Computed values

NiAs-type AlAs [P63/mmc], Si substituting for As, 1 in 36 by optPBE-vdW => electronic density of states near the Fermi level (within about 0.4 eV) 0.252 states/eV per atom
Mg3IrCu2 [P-3m1] by MS0 => electronic density of states near the Fermi level (within about 0.4 eV) 0.332 states/eV per atom